Calculated properties

At the BEEF-vdW on rescaled rev-vdW-DF2 geometries level, F migration toward the surface in the Si-terminated hexagonal MoSi$_{2}$(10$\bar{1}$1) slab (1.4 F nm⁻², initial state: lowest-energy site 2.15–4.3 Å deep, final state: lowest-energy site ≤ 2.15 Å deep) (remark: not checked against measurements; metastable, as a structure with a displaced host atom lies lower; the saddle leads to a state with a displaced host atom; not the effective barrier, as the route passes a lower minimum that would trap the atom) shows an E$_{TS}$ − E$_{IS}$ without zero-point energy of 0.48 eV.
At the rev-vdW-DF2 level, migration of the N atom deeper into Al$_{3}$Ti at its Al-terminated (110) surface (N overlayer of areal density 10.0 nm⁻² (7 atoms per cell), most weakly held atom penetrating from its optimal site on the surface to its optimal site no more than 2.15 Å beneath it, remainder left adsorbed) (remark: not checked against measurements; the layer reconstructs the surface, and other reconstructions may be lower; metastable, as a structure with a displaced host atom lies over 1 eV lower; the highest saddle may be that of a move along the surface; the saddle leads to a state with a displaced host atom; not the effective barrier, as the route passes a lower minimum that would trap the atom) shows an E$_{TS}$ − E$_{IS}$ without zero-point energy of 0.35 eV.
At the RPBE on rescaled rev-vdW-DF2 geometries level, S out-diffusion at Si-terminated NbSi$_{2}$(10$\bar{1}$2) (1.0 S nm⁻², initial state: lowest-energy site 2.15–4.3 Å deep, final state: lowest-energy site ≤ 2.15 Å deep) (remark: not checked against measurements; metastable, as a structure with a displaced host atom lies over 1 eV lower; the saddle leads to a state with a displaced host atom; not the effective barrier, as the route passes a lower minimum that would trap the atom) shows an E$_{TS}$ − E$_{IS}$ without zero-point energy of 0.12 eV.
According to rev-vdW-DF2, migration of the N atom deeper into ScSi at its Sc-terminated (010) surface (axes c < a < b, 1.7 N atoms/nm², from its most stable site up to 2.15 Å deep to that 2.15 to 4.3 Å deep) (remark: not checked against measurements; not the effective barrier, as the route passes a lower minimum that would trap the atom) has an E$_{TS}$ − E$_{IS}$ without zero-point energy of 0.52 eV.
At the rev-vdW-DF2 level, inward F diffusion at stepped Rh(211) (F overlayer of areal density 5.6 nm⁻² (4 atoms per cell), most weakly held atom penetrating from its optimal site no more than 2.15 Å beneath the surface to its optimal site 2.15 to 4.3 Å beneath it, remainder left adsorbed) (remark: not checked against measurements; metastable, as a structure with a displaced host atom lies lower; the saddle leads to a state with a displaced host atom; not the effective barrier, as the route passes a lower minimum that would trap the atom) shows an E$_{TS}$ − E$_{IS}$ without zero-point energy of 0.67 eV.